First-principles data

Compound  Case  Theory  Remark  Result
gaseous TaCl(NMe2)  name: chloro(dimethylamido)tantalum  binary-encounter-Bethe (BEB) theory on Hartree-Fock orbitals with an ωB97M-V threshold  not checked against measurements; Hartree-Fock's electronic state may differ from DFT's; a ground state's spin is unsure; spin-contaminated  total electron impact ionisation cross-section at 50 eV 15.4 Å²; total electron impact ionisation cross-section at 70 eV 16.0 Å²; total electron impact ionisation cross-section at 100 eV 15.4 Å²; total electron impact ionisation cross-section at 200 eV 12.1 Å²; total electron impact ionisation cross-section at 500 eV 7.00 Å²; total electron impact ionisation cross-section at 1000 eV 4.23 Å²
Si₃₆F₈O₆₈ model of FSG (SiOF) containing 7 atom % F  one NO molecule, at one cell's bottleneck, in a ring of 9 Si and 9 O atoms, centred 1.58 Å from the nearest atom of the undisturbed glass, closest contact N to F 2.38 Å, at the transition state  r2SCAN+rVV10  the glass is a bond-switching model; the search can miss sites where the gas takes an electron or reacts; a lower path may be missing  overall charge on the molecule by Bader partitioning -0.03 e; molecular spin population as a fraction of that of the isolated molecule 0.96; bond length r of the molecule 1.162 Å; displacement of the most displaced atom of the amorphous host 0.94 Å; strain energy E_strain of the host glass 0.54 eV